At the r2SCAN+U level, monoclinic Ba4CaCu2Fe4F28 [C2] shows an elastic stiffness C44 of 8.6 GPa, an elastic stiffness C55 of 19.1 GPa, an elastic stiffness C66 of 21.0 GPa, an elastic stiffness C15 of 0.5 GPa, an elastic stiffness C25 of -1.9 GPa and an elastic stiffness C35 of -3.8 GPa.
According to r2SCAN, tetragonal Mg5PtZn4 [P4/mmm] has an elastic stiffness C11 of 72.0 GPa, an elastic stiffness C12 of 71.4 GPa, an elastic stiffness C13 of 55.9 GPa, an elastic stiffness C33 of 89.4 GPa, an elastic stiffness C44 of 58.9 GPa and an elastic stiffness C66 of 59.0 GPa.
At the r2SCAN+U+rVV10 level, monoclinic Na2Co2(C2O4)3·2H2O [P21/c] shows an elastic stiffness C46 of 1.5 GPa.
At the r2SCAN+rVV10 level, rhombohedral Ba4AuSb2 [R-3m] shows an elastic stiffness C11 of 47.9 GPa, an elastic stiffness C12 of 23.2 GPa, an elastic stiffness C13 of 22.0 GPa, an elastic stiffness C33 of 48.6 GPa, an elastic stiffness C44 of 13.4 GPa and an elastic stiffness C14 of 2.1 GPa.
At the r2SCAN+rVV10 level, monoclinic Y5Se5S2 [C2/m] shows an elastic stiffness C44 of 26.3 GPa, an elastic stiffness C55 of 35.4 GPa, an elastic stiffness C66 of 55.6 GPa, an elastic stiffness C15 of -6.0 GPa, an elastic stiffness C25 of -1.5 GPa and an elastic stiffness C35 of -3.3 GPa.
At the r2SCAN level, InW4Se8 [F-43m] shows an elastic stiffness C11 of 134 GPa, an elastic stiffness C12 of 61.9 GPa and an elastic stiffness C44 of 53.5 GPa.
At the r2SCAN level, trigonal CaLaPt2Si2 [P-3m1] shows an elastic stiffness C11 of 177 GPa, an elastic stiffness C12 of 116 GPa, an elastic stiffness C13 of 62.5 GPa, an elastic stiffness C33 of 100 GPa, an elastic stiffness C44 of 34.4 GPa and an elastic stiffness C14 of -3.4 GPa.
At the r2SCAN level, hexagonal Hf3NiAu2Al3 [P-62m] shows an elastic stiffness C11 of 236 GPa, an elastic stiffness C12 of 100 GPa, an elastic stiffness C13 of 128 GPa, an elastic stiffness C33 of 214 GPa and an elastic stiffness C44 of 111 GPa.
At the r2SCAN level, monazite-type BiPO4 [P21/c] shows an elastic stiffness C44 of 54.5 GPa, an elastic stiffness C55 of 43.1 GPa, an elastic stiffness C66 of 42.4 GPa, an elastic stiffness C15 of -1.5 GPa, an elastic stiffness C25 of -20.3 GPa and an elastic stiffness C35 of -15.7 GPa.
According to r2SCAN, Sc2PdCuGa4 [Amm2] has an elastic stiffness C44 of 48.6 GPa, an elastic stiffness C55 of 76.8 GPa and an elastic stiffness C66 of 93.9 GPa.
At the r2SCAN+rVV10 level, monoclinic Cs4P2Se9 [C2/c] shows an elastic stiffness C46 of -1.3 GPa.
At the r2SCAN level, tetragonal Mg4Ni [I4/m] shows an elastic stiffness C16 of 24.8 GPa.
According to r2SCAN+U+rVV10, triclinic W2OF8 [P1] has an elastic stiffness C45 of 2.3 GPa, an elastic stiffness C46 of 2.8 GPa and an elastic stiffness C56 of 2.4 GPa.
According to r2SCAN, La(CN2)F [Cmcm] has an elastic stiffness C44 of 53.6 GPa, an elastic stiffness C55 of 57.7 GPa and an elastic stiffness C66 of 35.4 GPa.
At the r2SCAN level, orthorhombic CaNiC2 [Amm2] shows an elastic stiffness C11 of 151 GPa, an elastic stiffness C12 of 44.8 GPa, an elastic stiffness C13 of 53.9 GPa, an elastic stiffness C22 of 331 GPa, an elastic stiffness C23 of 107 GPa and an elastic stiffness C33 of 276 GPa.
At the r2SCAN level, SrGeS2 [Pm] shows an elastic stiffness C46 of -1.4 GPa.